Calculated properties

- cubic scandium sesquioxide, W interstitial: DD-RSH-CAM (remark: a lower state may be missing; spin-orbit coupling matters here, and is left out; less sure for a partly filled d or f shell; a charge may not be stable; the host's gap may be too wide; this method missed its lab check) transition level above valence band (+3/+2) 4.03 eV, transition level below conduction band (+3/+2) 3.25 eV, transition level above valence band (+2/+1) 4.23 eV, transition level below conduction band (+2/+1) 3.04 eV
- clean h-La$_2$O$_3$(0001) surface, surface O atom (bonded to 3 La, and to N of the adsorbate; 0.6 Å above the adsorbate-free surface's top heavy atom) beside reacted NF3 (split into NO (with O from the slab, on La and O) and 3 × F (on La)), surface coverage 0.83 nm⁻²: r2SCAN+rVV10 (remark: other products may be lower) shortest bond length O-La 2.49 Å, longest bond length O-La 2.72 Å, bond length O-N (to the adsorbate) 1.36 Å
- amorphous InGaZnO$_4$, O atom (bonded to 1 In and 2 Zn; 2.97 Å from the defect) at an O vacancy with one H 2.2 Å away (charge -1; as H on metal; the missing O was bonded to 1 In, 1 Ga and 1 Zn; the metals nearest to the vacant site are In at 1.6 Å, Ga at 1.7 Å, Zn at 2.5 Å, Zn at 2.7 Å and Ga at 3.7 Å): r²SCAN (remark: not checked against measurements; a learned potential made the glass; metals trap two of the electrons, and in HSE06 such forms are almost never as stable as charge +1; without the cell's charged background, about 0.2 eV higher per unit of positive charge; with the core hole its sign may differ) initial-state O 1s binding-energy shift (relative to its element's mean in the defect-free film) -0.35 eV, initial-state O 1s binding-energy shift (relative to the same atom without the defect) -0.04 eV
- amorphous Al2O3 on amorphous InGaZn4O7, Al atom (bonded to 4 O at 1.70 to 1.94 Å; 3.1 Å from the defect's centre; 0.3 Å into the amorphous InGaZn4O7 from the interface) at an O vacancy (charge +2; 1.0 Å into the amorphous InGaZn4O7 from the interface) in a stack: HSE06 ΔSCF (remark: atoms' shifts narrowly missed their lab check; one small model of the interface; includes a wider rearrangement of the stack; the frozen core made Al's shifts 12% off in test molecules; includes this model's interface dipole) core-level Al 2p binding-energy shift (relative to the mean line inside the amorphous Al2O3 without the defect) 0.27 eV
- lithium metatantalate (LiTaO$_3$) (R3c), cleavage fracture on (11$\bar{2}$0) planes, corrugated cut in the LiNbO$_3$-type structure, halves interpenetrating by 0.72 Å, O the outermost species on both sides: r2SCAN+rVV10 on r2SCAN geometries (remark: not checked against measurements) rigid work of separation (both faces together, unrelaxed) 5.51 J/m², peak traction (in rigid separation, estimated at r2SCAN's peak opening) 35.5 GPa
- a-InGaZnO (In:Ga:Zn = 2:3:1), O atom (neighbours Ga at 1.88 Å (which has 4 O), In at 2.05 Å (5 O), In at 2.36 Å (7 O), In at 2.44 Å (6 O); 2.31 Å from the defect) at an O vacancy (charge +2; the missing O was bonded to 3 In and 1 Ga; nearest metals In at 2.4 Å, In at 2.4 Å, In at 2.5 Å, Ga at 2.6 Å and Ga at 2.6 Å): r2SCAN with half a core hole (remark: such values missed their lab check; a learned potential made the glass; includes a lasting rearrangement of the glass) shift of the onset of the O K-edge absorption (relative to the same atom without the defect) -0.11 eV, shift of the centroid of the O K-edge absorption (relative to the same atom without the defect) 0.00 eV
- pristine W(110), C atom (in C2H4; bonded to 2 H and C, and to 3 W of the surface) of the adsorbed product of the step Et* → CH2=CH2* + H* (earlier: Et is adsorbed alone), surface coverage 0.88 nm⁻²: r2SCAN on r2SCAN+rVV10 geometries (remark: the product may have lower forms) Bader charge of C (ground state) -0.53 e, Bader charge of C (with the core hole, counting its charge) -1.23 e, adsorbate's gain of Bader electrons with the core hole (which overstates the charge transfer) 0.71
- amorphous In-Ga-Zn oxide (In:Ga:Zn = 3:1:2), O atom (neighbours Zn at 1.95 Å (which has 4 O), In at 2.13 Å (5 O), In at 2.16 Å (5 O), In at 2.17 Å (6 O); 2.59 Å from the defect) at an O vacancy (charge 0; the missing O was bonded to 4 In; nearest metals In at 2.0 Å, In at 2.1 Å, In at 2.2 Å, In at 2.6 Å and Ga at 3.5 Å), 1 eV broadening, energy scale calibrated to ZnO's measured peak: r2SCAN with half a core hole (remark: such values missed their lab check; a learned potential made the glass; includes a lasting rearrangement of the glass) onset of the O K-edge absorption (where the cross-section reaches 0.25 Mb) 531.05 eV, centroid of the O K-edge absorption (over 528 to 548 eV) 538.68 eV, peak energy of the O K-edge absorption (1st of 4 peaks) 533.4 eV, peak energy of the O K-edge absorption (2nd of 4 peaks) 535.6 eV, peak energy of the O K-edge absorption (3rd of 4 peaks) 538.0 eV, peak energy of the O K-edge absorption (4th of 4 peaks) 541.7 eV
- SiO$_2$ on a 4H-SiC(11$\bar{2}$0) substrate, C atom (bonded to 2 C at 1.64 to 1.65 Å and 1 Si at 1.82 Å; 0.7 Å from the defect's centre; 1.2 Å into the 4H-SiC from the interface) at a Si vacancy (charge -2; 0.7 Å into the 4H-SiC from the interface) in a stack: HSE (remark: one small model of the interface; atoms move off their sites; not converged with the cell's size) intrinsic-atomic-orbital (IAO) charge of C (ground state) -0.47 e
- reaction Co(acac)2* + H* → Co(acac)* + Hacac* on Co/Si-terminated CoSi2(110), Hacac: acetylacetone (enol), acac: acetylacetonate: optB88-vdW//rev-vdW-DF2 (remark: this method puts whole depositions too far uphill) reaction energy (each species adsorbed separately) -0.95 eV
- rutile TiO$_2$ with 2 Ti replaced by Al and 1 oxygen vacancy in a supercell of 8 formula units, most stable candidate in the search, (101) layer of P1 symmetry locked in plane to the SnO$_2$ lattice, rutile prototype axes: DFT-LDA (remark: not checked against measurements; the film keeps a shear from its dopants' order) lattice constant a 4.692 Å, lattice constant b 4.725 Å, lattice constant c 2.891 Å
- an N vacancy near the interface of Si3N4 on the polar faces of GaN, 0.8 Å into the GaN from interface 2, the N face, (000-1), of GaN against Si3N4, at a site bonded to 3 Ga + 1 Si, Fermi level at the VBM of GaN, against N2 molecules: r²SCAN (remark: one site in one model; not converged with the cell's size; not checked against measurements) formation energy (charge -1) 5.80 eV, formation energy (charge -2) 8.33 eV, formation energy (charge -3) 11.10 eV
- W on Ga's site with added H near the interface of amorphous Al2O3 on β-Ga2O3(-201), β-Ga$_2$O$_3$, d = 2.3 Å from interface 1: HSE (remark: one site in one model; the passivant doesn't stay bonded at the defect; its depth differs with its charge; not checked against measurements) binding energy (positive if bound) relative to a free H atom (charge +3 before and after) 2.94 eV, binding energy (positive if bound) relative to a free H atom (charge +2 before and after) 2.39 eV, binding energy (positive if bound) relative to a free H atom (charge +1 before and after) 1.30 eV, binding energy (positive if bound) relative to a free H atom (Fermi level at the VBM of β-Ga2O3) 5.28 eV, binding energy (positive if bound) relative to a free H atom (Fermi level at mid-gap of β-Ga2O3) 3.18 eV, binding energy (positive if bound) relative to a free H atom (Fermi level at the CBM of β-Ga2O3) 1.31 eV
- O-doped AlSb (F-43m, 5.4×10²⁰ cm⁻³, 3.12% of Sb sites substituted), neutral dopants repeated periodically, r2SCAN-rVV10 lattice constants of the undoped host, site symmetry 3m, SOC neglected: TASK on r2SCAN geometries (remark: not checked against measurements) magnetic moment per dopant 1 μB, magnetic moment on O 0.03 μB, magnetic moment on O's neighbors 0.21 μB
- S(O)$_2$(OH)(OOH) + SiH$_3$(GeH$_3$) → H$_2$SO$_4$ + GeH$_2$(OH)(SiH$_3$) (in water), solutes in molecular (undissociated) form, 1 M in pure water, implicit solvation only: ωB97M-V/C-PCM//B3LYP-D4 (remark: checked against only a few measurements) Gibbs energy of reaction at 25 °C -365.8 kJ/mol
- surface reaction CH$_3$CH$_2$I(ads) → CH$_2$CH$_2$I(ads) + H(ads) on Cp-covered Mo(110) (2.3 Cp nm⁻²), lateral cell area: 1.75 nm²: rev-vdW-DF2 (remark: this method missed its lab check on clean surfaces' barriers; an adsorbed state may be short-lived; the saddle is mainly another motion than the bond's breaking; further bonds break past the saddle) reverse activation barrier from the separately adsorbed products 0.05 eV
- a-InZnO (In:Zn = 1:1), O atom (bonded to 4 In; 3.78 Å from the defect) at interstitial H (charge -1; as a hydroxyl; nearest metals In at 2.5 Å, In at 2.7 Å, In at 2.8 Å, In at 2.8 Å and In at 3.1 Å): r²SCAN (remark: not checked against measurements; a learned potential made the glass; it may ionize in a larger cell; metals trap two of the electrons, and in HSE06 such forms are almost never as stable as charge +1; without the cell's charged background, about 0.2 eV higher per unit of positive charge; with the core hole its sign may differ) initial-state O 1s binding-energy shift (relative to its element's mean in the defect-free film) 0.26 eV, initial-state O 1s binding-energy shift (relative to the same atom without the defect) 0.01 eV
- monoclinic (P21/c) ZrO2 with Ga on 6.25% of the cation sites and compensating vacancies on 1.56% of the O sites, clamped to the polar phase's (111) plane at +2% biaxial strain, in its own lowest orientation, one quasi-random Zr30Ga2O63 cell: DFT-LDA (remark: not checked against measurements) calculated band gap (counting any defect levels) 3.6 eV
- titanium(III) nitride (TiN) (Fm$\bar{3}$m), kink in the [010]-directed step bounding the (100) terrace, bulk-terminated, derived from the (13 $\bar{1}$ 3) vicinal with kinks every 6.3 Å and 9.1 Å terraces, the N-deficient kink, lacking 0.5 N atoms relative to crystal plus terraces: GGA-PBEsol lowering of the kink energy by relaxation 69 meV, number of missing neighbours per kink (within 2.53 Å, beyond the straight step's) 1
- SiHI$_2$ on MnP-type RhSi(011) (axes b < a < c), Si termination, precovered with 8.2 I per nm², lateral cell area: 1.58 nm²: optB88-vdW//rev-vdW-DF2 (remark: the same calculation in rev-vdW-DF2 missed its lab check on clean surfaces; the layer rearranges into a higher form than its reference, and a lower one may exist; an adsorbed state may be short-lived) change in adsorption energy from the clean surface (positive if weaker) 2.71 eV
- gas-phase addition of HF to MoO$_2$Cl$_2$ to form MoO(OH)Cl$_2$F: CCSD(T)//ωB97X-D3(BJ) (remark: not checked against measurements; its basis overbinds saddles with such heavy atoms, so the barrier is probably too low) activation enthalpy at 298 K (from separated reactants, singlet path) 67.6 kJ/mol
- amorphous In-Ga oxide (In:Ga = 1:5), Ga atom (bonded to 4 O at 1.83 to 1.97 Å), defect-free, quenched sample 7: r2SCAN with semicore states (remark: such values missed their lab check; a learned potential made the glass; the sign means little, as η is near 1) quadrupole coupling C_Q of ⁷¹Ga 14.2 MHz
- hafnium zirconate (HfZrO$_4$) (Pc), complex formed by a La atom occupying a Hf lattice site and a Sc atom occupying a Hf lattice site, polar orthorhombic phase, Hf and Zr in alternate (001) planes, charge -1, spin 1/2, about C1 symmetry, nucleus: Zr with 7 O at 2.03 to 2.30 Å, 3.96 Å from the atom with the most spin: HSE (remark: this charge is never the stable one) quadrupole coupling eQVzz/h of ⁹¹Zr 23.8 MHz, field-gradient asymmetry η 0.33, net spin on the atom (in its Voronoi cell) 0.009 electrons, net s spin on the atom (in its PAW sphere) 0.003 electrons, net p spin on the atom (in its PAW sphere) 0.003 electrons, net d spin on the atom (in its PAW sphere) 0.003 electrons
- divanadium nitride (V$_2$N) (P$\bar{3}$1m), Ta in solid solution, element-rich limits at μ$_i$ = μ$_i$(pure element) or where a vacancy formation energy reaches zero, other compounds neglected: RPBE on r2SCAN geometries (remark: the same calculation in r2SCAN missed its lab check) equilibrium activation energy of diffusion by V vacancies, from its most stable site (V-rich) 4.96 eV, equilibrium activation energy of diffusion by V vacancies, from its most stable site (N-rich) 3.69 eV
- the aqueous cleavage of the Si-O bond of Si(OH)3-OH by water, 2 further explicit waters, in pure water, associative path: ωB97M-V/SMD//B3LYP-D4 (remark: this method missed its lab check) electronic energy of the reactant complex relative to the separated reactants -44.0 kJ/mol, electronic energy of the first transition state relative to the separated reactants (Si-O forms and 2 H transfers) 34.7 kJ/mol, electronic energy of the intermediate relative to the separated reactants (adduct) 33.0 kJ/mol, electronic energy of the second transition state relative to the separated reactants (Si-O breaks and 2 H transfers) 35.3 kJ/mol, electronic energy of the product complex relative to the separated reactants -44.2 kJ/mol
- a-InZnO (In:Zn = 1:5), O atom (bonded to 4 Zn; 3.04 Å from the defect) at an O vacancy holding one H (charge +1; as H on metal; the missing O was bonded to 2 In and 2 Zn; nearest metals Zn at 2.0 Å, Zn at 2.0 Å, In at 2.2 Å, In at 2.9 Å and Zn at 3.2 Å): r²SCAN (remark: not checked against measurements; a learned potential made the glass; without the cell's charged background, about 0.2 eV higher per unit of positive charge; with the core hole its sign may differ) initial-state O 1s binding-energy shift (relative to its element's mean in the defect-free film) 0.13 eV, initial-state O 1s binding-energy shift (relative to the same atom without the defect) 0.14 eV
- amorphous Si$_3$N$_4$ slab bearing 4.3 NH$_2$ and 4.3 NH per square nanometer of surface, etch step (*N)2(*NH)Si(NH2) + HCl(g) → (*N)2(*NH)SiCl + NH3(g) (HCl replacing NH2), initial d(Si-N) = 1.71, 1.71, 1.81, 1.85 Å at the reacting Si, 1.71 Å bond broken, cell area 1.16 nm²: RPBE//r2SCAN+rVV10 (remark: r2SCAN+rVV10 missed its lab check on barriers; a higher saddle may lie on the way; its edge-sharing tetrahedra may be unusually reactive; one patch of a glass that a learned potential made; one site of one small amorphous model; the saddle covers only a later part of the step; the saddle covers only part of the step; the surface is metastable, as it has a lower form) reverse barrier (from the adsorbed products) 1.40 eV
- (2×1) Si$_{0.5}$Ge$_{0.5}$(100) with one chlorine atom chemisorbed on each atom of the surface dimers, etch step (*Ge)SiCl3 + *Ge-Cl → *Ge + *Ge + SiCl4(g) (SiCl4 leaving, with a neighbour's Cl; once the site has reacted with 2 Cl2), at the Si that starts bonded to Cl at 2.07, Cl at 2.07, Cl at 2.08, Cl at 2.68 and Ge at 2.55 Å, whose 2.55 Å bond breaks, 1.22 nm² cell: transition-state theory on HSE06-D3(BJ)//r2SCAN+rVV10 (remark: r2SCAN+rVV10 missed its lab check on barriers; includes the strain of a crowded layer; one random arrangement of the alloy) log10 of the rate constant of crossing the barrier in s⁻¹ (25 °C) 7.3, log10 of the rate constant of crossing the barrier in s⁻¹ (250 °C) 9.7, log10 of the rate constant of crossing the barrier in s⁻¹ (600 °C) 11.0
- RuAl(110)/w-AlN(0001)/RuAl(110) heterostructure under short-circuit boundary conditions, 8 cation planes thick, CsCl-type RuAl strained to fit the film, abrupt single-domain model, polarized from bottom to top, with one N vacancy in the outermost layer at the bottom interface, one per 83 Å², neutral cell, planes counted from the interface that the polarization points away from: r2SCAN+rVV10 (remark: not checked against measurements; the electrode is strained by up to 6.2%; an electrode reconstructed) out-of-plane polar cation-anion offset in cation plane 7 0.59 Å, out-of-plane polar cation-anion offset in cation plane 8 0.63 Å
- rock salt AlN with C on 2.08% of the anion sites and O on 2.08% of the anion sites, stress-free, Al48CN46O cell: r²SCAN (remark: the same calculation in r2SCAN+rVV10 missed its lab check) energy relative to the wurtzite phase 338.1 meV per formula unit
- hydroxylated m-HfO$_2$($\bar{1}$11) (2.3 terminal OH and 2.3 μ-OH per nm²), band of the antisymmetric Mo-O stretch of O bonded to Hf and Mo (one mode per cell) at the reacting site after the step O-MoO2Cl* + H2O → O-MoO2(OH)* + HCl (earlier: MoO2Cl2 binds at O-H and loses Cl as HCl), A$_{cell}$ = 1.3 nm²: r2SCAN+rVV10 (remark: such values missed their lab check in r2SCAN+rVV10; the product may have lower forms) harmonic wavenumber 796 cm-1, harmonic wavenumber with D in place of H 796 cm-1
- NiN(a) → Ni(a) + N(a) dissociation step on the Al-terminated Ni$_2$Al$_3$(10$\bar{1}$1) facet: harmonic transition-state theory on optB88-vdW//rev-vdW-DF2 (remark: the same calculation in rev-vdW-DF2 missed its lab check on barriers; the saddle has no imaginary mode on a rigid slab; the saddle is mainly another motion than the bond's breaking) log10 of the forward rate constant in s⁻¹ (200 °C) 12.4, log10 of the forward rate constant in s⁻¹ (300 °C) 12.4, log10 of the forward rate constant in s⁻¹ (400 °C) 12.4, log10 of the backward rate constant in s⁻¹ (300 °C, per site at unit coverages) -2.6